VWCO (R3m) by PBE -> ρ 10.25 g/cm^3, nearest-neighbor distance averaged over all atoms 2.074 Å, a 3.080 Å, unit cell dimension c 15.54 Å, O-site bond length averaged over the 6 nearest neighbours 2.385 Å
FeSbAsS (P4/nmm) by PBE -> ρ 5.836 g/cm^3, nearest-neighbor distance averaged over all atoms 2.548 Å, a 4.443 Å, unit cell dimension c 8.204 Å, Sb-site bond length averaged over the 4 nearest neighbours 2.686 Å
Sr2CoVO6 (P4/mmm) by PBEsol -> ρ 5.784 g/cm^3, nearest-neighbor distance averaged over all atoms 2.026 Å, a 3.808 Å, unit cell dimension c 7.544 Å, Co-site bond length averaged over the 6 nearest neighbours 1.915 Å
Ba2ZrSnO6 (Fm-3m) by r2SCAN -> ρ 6.655 g/cm^3, nearest-neighbor distance averaged over all atoms 2.251 Å, a 8.337 Å, Sn-site bond length averaged over the 6 nearest neighbours 2.074 Å